First-principles data

[r²SCAN on HSE06 geometries] diamond-cubic Ge (Fd-3m), Ga on Ge's site next to N on Ge's site, at the measured lattice, charge -1, spin 1/2, about C3v symmetry, nucleus: Ge with 4 Ge at 2.45 to 2.46 Å, 8.27 Å from the atom with the most spin, mean of 6 alike (remark: the cell is far too small for this state; sensitive to the k-mesh; the isotropic part lacks core polarization): isotropic ⁷³Ge hyperfine coupling a = -13.2 MHz, axial ⁷³Ge hyperfine coupling b (A∥ = a + 2b) = -0.30 MHz